formula & space group & functional & remark & result \\
\hline
LaY2In3Te6 & C2/m & HSE06 + spin-orbit coupling & - & thermopower S at 900 K (undoped, direction of third-highest electrical conductivity) 199 uV/K \\
CuAuAl2O4 & P-6m2 & r2SCAN + spin-orbit coupling & The undoped crystal's own electrons and holes change the coefficient by 10 μV/K or more up to 10¹⁸ per cm³ at 900 K, and the second set's often at heavier doping and lower temperature too. Those values hang on the gap, and on giving electrons and holes the same relaxation time. r2SCAN usually makes a gap too narrow. HSE06 gives these bands a gap of 2.11 eV & intrinsic Seebeck coefficient at 600 K 23 uV/K \\
orthorhombic Bi2Se3 & Pnma & r2SCAN + spin-orbit coupling & The undoped crystal's own electrons and holes change the coefficient by 10 μV/K or more up to 10¹⁸ per cm³ at 600 K and up to 10¹⁹ at 900 K, and the second set's often at heavier doping and lower temperature too. Those values, of which some even have their sign reversed, hang on the gap, and on giving electrons and holes the same relaxation time. r2SCAN usually makes a gap too narrow. HSE06 gives these bands a gap of 0.99 eV & Seebeck coefficient S$_c$ of the undoped material at 900 K -124 uV/K \\
Sr$_3$BN$_3$ & P4/mmm, #123 & HSE06 + spin-orbit coupling & - & a-axis Seebeck coefficient α$_a$ (undoped, T = 600 K) -59 uV/K; Seebeck coefficient S$_c$ of the undoped material at 600 K -1194 uV/K \\
C$_{14}$H$_{12}$CdN$_8$S$_2$ & P$\bar{1}$, #2 & r2SCAN + spin-orbit coupling & The holes are so heavy that they may hop rather than move in bands, which the calculation assumes & intrinsic Seebeck coefficient at 900 K -926 uV/K \\
SnMgBaSb2 & Cmc21 & HSE06 + spin-orbit coupling & - & intrinsic Seebeck coefficient at 300 K -3 uV/K \\
Ca$_4$In$_2$N & I4$_1$/amd, #141 & HSE06 + spin-orbit coupling & - & Seebeck coefficient S$_c$ of the undoped material at 300 K 4 uV/K; Seebeck coefficient S$_c$ of the undoped material at 600 K 10 uV/K \\
CuInSeS & I2$_1$2$_1$2$_1$, #24 & HSE06 + spin-orbit coupling & - & a-axis Seebeck coefficient α$_a$ (undoped, T = 600 K) -587 uV/K; a-axis Seebeck coefficient α$_a$ (undoped, T = 900 K) -374 uV/K; intrinsic b-axis thermopower at 600 K -591 uV/K; intrinsic b-axis thermopower at 900 K -376 uV/K; Seebeck coefficient S$_c$ of the undoped material at 600 K -566 uV/K; Seebeck coefficient S$_c$ of the undoped material at 900 K -360 uV/K \\
KNdTe$_2$ & R$\bar{3}$m, #166 & r2SCAN + spin-orbit coupling & - & intrinsic Seebeck coefficient at 600 K -54 uV/K \\
K4ZnAs2 & R-3m & r2SCAN + spin-orbit coupling & The undoped crystal's own electrons and holes change the coefficient by 10 μV/K or more up to 10¹⁸ per cm³ at 900 K, and the second set's often at heavier doping and lower temperature too. Those values hang on the gap, and on giving electrons and holes the same relaxation time. r2SCAN usually makes a gap too narrow. HSE06 gives these bands a gap of 1.41 eV & intrinsic Seebeck coefficient at 600 K -862 uV/K \\
Ba2Sc2O5 & P4/mmm & r2SCAN + spin-orbit coupling & - & intrinsic Seebeck coefficient at 900 K -476 uV/K \\
BaSrBi$_2$O$_6$ & P2$_1$, #4 & r2SCAN + spin-orbit coupling & The undoped crystal's own electrons and holes change the coefficient by 10 μV/K or more up to 10¹⁸ per cm³ at 600 K and up to 10¹⁹ at 900 K, and the second set's often at heavier doping and lower temperature too. Those values, of which some even have their sign reversed, hang on the gap, and on giving electrons and holes the same relaxation time. r2SCAN usually makes a gap too narrow. HSE06 gives these bands a gap of 1.01 eV & thermopower S at 300 K (undoped, direction of third-highest electrical conductivity) -885 uV/K \\
K$_5$AuP$_2$ & P6$_3$/mmc, #194 & HSE06 + spin-orbit coupling & - & Seebeck coefficient S$_c$ of the undoped material at 900 K -671 uV/K \\
Mg2Rh5AlB2 & P4/mbm & r2SCAN + spin-orbit coupling & The undoped crystal's own electrons and holes change the coefficient by 10 μV/K or more up to 10²¹ per cm³ at 300 K, up to 10²¹ at 600 K and up to 10²¹ at 900 K, and the second set's often at heavier doping and lower temperature too. Those values hang on the overlap, and on giving electrons and holes the same relaxation time. r2SCAN can close a real gap & a-axis Seebeck coefficient α$_a$ (undoped, T = 300 K) 5 uV/K; a-axis Seebeck coefficient α$_a$ (undoped, T = 600 K) 9 uV/K \\
CaYCuSeS2 & Cmcm & HSE06 + spin-orbit coupling & - & a-axis Seebeck coefficient α$_a$ (undoped, T = 900 K) -409 uV/K; intrinsic b-axis thermopower at 900 K -918 uV/K; Seebeck coefficient S$_c$ of the undoped material at 900 K 246 uV/K \\
HfGeTe$_4$ & Cmc2$_1$, #36 & HSE06 + spin-orbit coupling & - & a-axis Seebeck coefficient α$_a$ (undoped, T = 300 K) -290 uV/K \\